First-principles data

the reaction Mo(N(CH3)2)4* → Mo(CH3NCH2)(N(CH3)2)3* + H* on Si-terminated tetragonal MoSi2(112) precovered with 4.8 CH3 per nm², 1.65 nm² cell by harmonic transition-state theory on RPBE//rev-vdW-DF2 (remark: the barrier may be too high, as the path starts above the reactants' lowest state; may be too fast, as any rise to the separated fragments isn't counted) => decadic logarithm of the reactive sticking coefficient at 300 °C in the absence of blocking by the layer -42.6
surface reaction HCHO_ads → HCO_ads + H_ads on Mo(110) with 2.7 × 10¹⁴ cm⁻² of preadsorbed CH2CHCH2, supercell area of 1.12 nm² by harmonic transition-state theory on optB88-vdW//rev-vdW-DF2 (remark: the same calculation in rev-vdW-DF2 missed its lab check on clean surfaces' barriers; any barrier to entering the layer is left out) => decadic logarithm of the reactive sticking coefficient at 300 °C in the absence of blocking by the layer 0.0